Computed values

r2SCAN gives the (110) surface of MnRu2Sn in Fm-3m (4.3 Å film) (remark: not the ground state; doubtful) a theoretical E_g of 0.00 eV. r2SCAN+D3(BJ)-ATM predicts that the Sr2Pt4Si3(1 0 0) surface in No. 119 (6.2 Å thick film) has a theoretical E_g of 0.00 eV. WC gives the Sr2Ni4GeSi(10-10) surface in No. 164 (10.5 Å thick film) a theoretical E_g of 0.00 eV. HSE06 gives the CoIn6Bi2(10-10) surface in No. 189 (13.8 Å thick film) a theoretical E_g of 0.00 eV. DD-RSH-CAM gives NaMg2AlSe4 in No. 121 a theoretical E_g of 4.16 eV. M06-SX predicts that Cd6Se4TeS in No. 21 has a theoretical E_g of 1.52 eV. HSEsol gives Nb5Mo4 in No. 139 a theoretical E_g of 0.00 eV. HSE06 predicts that the (11-20) surface of ScInAl in P-6m2 (13.9 Å film) has a theoretical E_g of 0.00 eV. N12 gives NiPtBi2 in No. 164 a theoretical E_g of 0.00 eV. HSE06 predicts that the In4GaP4Sb(1 0 0) surface in No. 44 (8.4 Å thick film) has a theoretical E_g of 1.23 eV. HSE06 gives the SrIrNiZn(11-20) surface in No. 160 (8.4 Å thick film) a theoretical E_g of 0.00 eV. r2SCAN predicts that Zr5Ni2Pt in No. 115 has a theoretical E_g of 0.00 eV. PBEsol predicts that the MnAl3(1 0 0) surface in No. 136 (15.5 Å thick film) has a theoretical E_g of 0.00 eV. In the lab, bulk MnAl3 (phase not stated) shows a band gap of 0 eV (metallic, no gap). HSE06 predicts that AlBN2 in No. 156 has a theoretical E_g of 5.55 eV. HSE06 gives the (100) surface of Rh5Al in Cmmm (11.3 Å film) a theoretical E_g of 0.00 eV. BEEF-vdW predicts that InMnF3 in No. 40 (remark: not the ground state) has a theoretical E_g of 2.03 eV.